According to rVV10, Al4SeS5 (Cm) has a volume of 20.7 Å³/atom.
At the EAM (force field) level, Ag2Au intermetallic (I4/mmm) (ε_biax = +1% in the (001) plane) shows a volume of 16.9 Å³/atom.